Calculated properties

As<sub>2</sub>BaFeZn (space group Pnma, #62) / DFT (PBE) / enthalpy of formation: -0.5 eV atom⁻¹
BiSb (space group P63mc) / PBE+D3(BJ) / enthalpy of formation: 0.2 eV atom⁻¹
FeO<sub>3</sub>Tl (space group R-3c, #167), FM spin arrangement / rVV10 (remark: doubtful: it includes the strain energy of another functional's geometry) / enthalpy of formation: -1.1 eV atom⁻¹
Ge<sub>2</sub>O<sub>8</sub>SiZr (space group Pmm2, #25) / DFT-LDA (remark: doubtful: it includes the strain energy of another functional's geometry) / enthalpy of formation: -2.4 eV atom⁻¹
C<sub>2</sub>TaW (space group P4/mmm, #123) / DFT (PBE) / enthalpy of formation: -0.2 eV atom⁻¹
Ti2MoN3 (space group P-3m1) / r2SCAN meta-GGA (remark: doubtful: it includes the strain energy of another functional's geometry) / enthalpy of formation: -1.4 eV atom⁻¹
MoSeTe (space group P6<sub>3</sub>mc, #186) / DFT (PBE) (remark: doubtful: it includes the strain energy of another functional's geometry) / enthalpy of formation: -0.4 eV atom⁻¹
GeSc2Te4 (space group R-3m) / DFT-LDA (remark: doubtful: it includes the strain energy of another functional's geometry) / enthalpy of formation: -0.3 eV atom⁻¹